amorphous SiO2 with 4.1 OH per nm², MoOCl4 adsorbed on a full inhibitor layer of ethanol (bound by EtOH + OH* → C2H5O* + H2O; 3.4 per nm²), 1.45 nm² cell, gas at 10 Pa
functional: transition-state theory on HSE06-D3(BJ)//r²SCAN+rVV10
remark: not checked against measurements; one patch of a glass that a learned potential made; the slab has a lower form; with estimated vibrations
log10 θeq of the intact molecule at 400 °C, neglecting reactions: -7.7